DFT results

At the GGA-PBEsol level, the (100) surface of beta-tin-type InSb (I-4m2) (8.7 Å film) shows an average nearest-neighbor distance ⟨dNN⟩ of 2.980 Å, a film thickness t from the outermost nuclear positions of 5.967 Å and a minimum atomic pair distance r_min of 2.950 Å.

At the GGA-PBEsol level, a (111)-oriented surface of L12 PtFe3 (Pm-3m) (4.2 Å film) shows an average nearest-neighbor distance ⟨dNN⟩ of 2.557 Å, a film thickness t from the outermost nuclear positions of 2.112 Å and a minimum atomic pair distance r_min of 2.545 Å.

At the GGA-PBEsol level, a (110)-oriented surface of V2HfSi (vanadium hafnium silicide) (Fm-3m) (4.3 Å film) (remark: doubtful) shows an average nearest-neighbor distance ⟨dNN⟩ of 2.519 Å, a film thickness t from the outermost nuclear positions of 2.701 Å and a minimum atomic pair distance r_min of 2.513 Å.

According to GGA-PBEsol, a (001)-oriented surface of Hf2Au intermetallic (I4/mmm) (5.8 Å film) has an average nearest-neighbor distance ⟨dNN⟩ of 2.889 Å, a film thickness t from the outermost nuclear positions of 3.576 Å and a minimum atomic pair distance r_min of 2.889 Å.

At the GGA-PBEsol level, the (010) surface of monoclinic HfO2 (P21/c) (5.2 Å film) shows an average nearest-neighbor distance ⟨dNN⟩ of 1.977 Å, a film thickness t from the outermost nuclear positions of 4.152 Å and a minimum atomic pair distance r_min of 1.927 Å.

At the DFT-LDA level, a (001)-oriented surface of orthorhombic platinum monogermanide (9.1 Å film) shows an average nearest-neighbor distance ⟨dNN⟩ of 2.466 Å, a film thickness t from the outermost nuclear positions of 8.177 Å and a minimum atomic pair distance r_min of 2.432 Å.

At the GGA-PBE level, a (0001)-oriented surface of Y2O3 (yttrium oxide) (R-3c) (7.6 Å film) shows an average nearest-neighbor distance ⟨dNN⟩ of 2.164 Å, a film thickness t from the outermost nuclear positions of 5.911 Å and a minimum atomic pair distance r_min of 2.072 Å.

At the GGA-PBEsol level, the (010) surface of SnGeSb2Se2Te3 (Cm) (8.9 Å film) shows an average nearest-neighbor distance ⟨dNN⟩ of 2.772 Å, a film thickness t from the outermost nuclear positions of 6.586 Å and a minimum atomic pair distance r_min of 2.510 Å.

At the GGA-PBE level, a (110)-oriented surface of tetragonal lanthanum dicarbide (14.0 Å film) shows an average nearest-neighbor distance ⟨dNN⟩ of 1.744 Å, a film thickness t from the outermost nuclear positions of 11.24 Å and a minimum atomic pair distance r_min of 1.288 Å.

According to GGA-PBE, a (110)-oriented surface of LiRuGa2 intermetallic (Fm-3m) (8.6 Å film) has an average nearest-neighbor distance ⟨dNN⟩ of 2.576 Å, a film thickness t from the outermost nuclear positions of 6.735 Å and a minimum atomic pair distance r_min of 2.527 Å.

According to GGA-PBE, a (001)-oriented surface of NiFe intermetallic (Cccm) (8.7 Å film) has an average nearest-neighbor distance ⟨dNN⟩ of 2.426 Å, a film thickness t from the outermost nuclear positions of 7.341 Å and a minimum atomic pair distance r_min of 2.379 Å.

According to rev-vdW-DF2, a sheet of α-SnO (P4/nmm) (4 layers) has an average nearest-neighbor distance ⟨dNN⟩ of 2.245 Å, a geometric thickness (center to center of the outermost atoms) of 16.99 Å and a mean interlayer spacing ⟨d⟩ of 4.880 Å.

According to GGA-PBEsol, the (110) surface of rock-salt PbTe (Fm-3m) (9.2 Å film) has an average nearest-neighbor distance ⟨dNN⟩ of 3.032 Å, a film thickness t from the outermost nuclear positions of 7.079 Å and a minimum atomic pair distance r_min of 3.025 Å.

At the DFT-LDA level, a (11-20)-oriented surface of InAlSb2 (indium aluminum antimonide) (R3m) (6.7 Å film) shows an average nearest-neighbor distance ⟨dNN⟩ of 2.689 Å, a film thickness t from the outermost nuclear positions of 5.134 Å and a minimum atomic pair distance r_min of 2.641 Å.

At the GGA-PBEsol level, the (001) surface of PdNi2 (C2/c) (6.3 Å film) shows an average nearest-neighbor distance ⟨dNN⟩ of 2.486 Å, a film thickness t from the outermost nuclear positions of 4.329 Å and a minimum atomic pair distance r_min of 2.467 Å.

At the GGA-PBEsol level, a (001)-oriented surface of NaLiV2O6 (sodium lithium vanadium oxide) (C2/c) (5.4 Å film) shows an average nearest-neighbor distance ⟨dNN⟩ of 1.783 Å, a film thickness t from the outermost nuclear positions of 5.239 Å and a minimum atomic pair distance r_min of 1.633 Å.

According to PBE+D3(BJ), a sheet of HfPtS4 (P2/m) (3 layers) (remark: doubtful: the cells may differ in a second way, such as a distortion that only some of them made, so their differences needn't come from the stated change) has an average nearest-neighbor distance ⟨dNN⟩ of 2.436 Å, a geometric thickness (center to center of the outermost atoms) of 14.27 Å and a mean interlayer spacing ⟨d⟩ of 5.605 Å.

According to GGA-PBE, a (0001)-oriented surface of dhcp copper (14.7 Å film) has an average nearest-neighbor distance ⟨dNN⟩ of 2.563 Å, a film thickness t from the outermost nuclear positions of 12.55 Å and a minimum atomic pair distance r_min of 2.557 Å.

At the GGA-PBEsol level, a (0001)-oriented film of Ba3GaN3 (barium gallium nitride) (about 8 Å thick (on the ordered crystal's own axes), with Al for the outermost Ga) shows an average nearest-neighbor distance ⟨dNN⟩ of 2.207 Å, a geometric thickness (center to center of the outermost atoms) of 5.716 Å and a minimum distance d_min from a substitution site to any atom in the rest of the slab of 1.861 Å.

According to GGA-PBE, a (11-20)-oriented surface of LaLi3PSb (P3m1) (8.9 Å film) has an average nearest-neighbor distance ⟨dNN⟩ of 2.628 Å, a film thickness t from the outermost nuclear positions of 7.176 Å and a minimum atomic pair distance r_min of 2.473 Å.

At the GGA-PBE level, the (11-20) surface of NiCuAl (P3m1) (6.7 Å film) shows an average nearest-neighbor distance ⟨dNN⟩ of 2.421 Å, a film thickness t from the outermost nuclear positions of 5.762 Å and a minimum atomic pair distance r_min of 2.333 Å.

At the r²SCAN+D3(BJ) level, a 2D sheet of Ge2CO2 (I-4m2) (3 layers) shows an average nearest-neighbor distance ⟨dNN⟩ of 1.830 Å, a geometric thickness (center to center of the outermost atoms) of 16.30 Å and a mean interlayer spacing ⟨d⟩ of 6.090 Å.

At the GGA-PBEsol level, a (001) film of CuAuSn (about 13 Å thick, with In for the outermost Sn) shows an average nearest-neighbor distance ⟨dNN⟩ of 2.693 Å, a geometric thickness (center to center of the outermost atoms) of 10.28 Å and a minimum distance d_min from a substitution site to any atom in the rest of the slab of 2.813 Å.

At the r²SCAN level, a (110)-oriented surface of Cs2MoTlF6 (cesium molybdenum thallium fluoride) (Fm-3m) (10.1 Å film) shows an average nearest-neighbor distance ⟨dNN⟩ of 2.298 Å, a film thickness t from the outermost nuclear positions of 9.041 Å and a minimum atomic pair distance r_min of 2.024 Å.

At the GGA-PBE level, a (100)-oriented surface of Sc5AlN6 (scandium aluminum nitride) (C2/m) (6.7 Å film) shows an average nearest-neighbor distance ⟨dNN⟩ of 2.145 Å, a film thickness t from the outermost nuclear positions of 4.356 Å and a minimum atomic pair distance r_min of 2.107 Å.

According to GGA-PBEsol, a (11-20)-oriented surface of In3NAs2 (P3m1) (8.1 Å film) has an average nearest-neighbor distance ⟨dNN⟩ of 2.368 Å, a film thickness t from the outermost nuclear positions of 7.150 Å and a minimum atomic pair distance r_min of 2.085 Å.

According to GGA-PBEsol, a (110)-oriented surface of zinc-blende gallium nitride (F-43m) (20.7 Å film) has an average nearest-neighbor distance ⟨dNN⟩ of 1.929 Å, a film thickness t from the outermost nuclear positions of 19.18 Å and a minimum atomic pair distance r_min of 1.844 Å.

At the GGA-PBEsol level, a (101)-oriented surface of TiSb2 (titanium diantimonide) (I4/mcm) (10.8 Å film) shows an average nearest-neighbor distance ⟨dNN⟩ of 2.791 Å, a film thickness t from the outermost nuclear positions of 9.401 Å and a minimum atomic pair distance r_min of 2.742 Å.

At the PBE+D3(BJ) level, a sheet of BiTaS2Se2 (Cm) (2 layers) shows an average nearest-neighbor distance ⟨dNN⟩ of 2.570 Å, a geometric thickness (center to center of the outermost atoms) of 9.643 Å and a mean interlayer spacing ⟨d⟩ of 6.102 Å.

According to GGA-PBE, a (11-20)-oriented surface of Ir2GaPb intermetallic (P-6m2) (7.9 Å film) has an average nearest-neighbor distance ⟨dNN⟩ of 2.554 Å, a film thickness t from the outermost nuclear positions of 6.146 Å and a minimum atomic pair distance r_min of 2.485 Å.

According to GGA-PBEsol, the (100) surface of ThCr2Si2-type BaPd2As2 (I4/mmm) (6.7 Å film) has an average nearest-neighbor distance ⟨dNN⟩ of 2.642 Å, a film thickness t from the outermost nuclear positions of 4.606 Å and a minimum atomic pair distance r_min of 2.446 Å.

According to r²SCAN+D3(BJ), a 2D sheet of BiSrS2F (P4/nmm) (2 layers) has an average nearest-neighbor distance ⟨dNN⟩ of 2.552 Å, a geometric thickness (center to center of the outermost atoms) of 24.70 Å and a mean interlayer spacing ⟨d⟩ of 13.94 Å.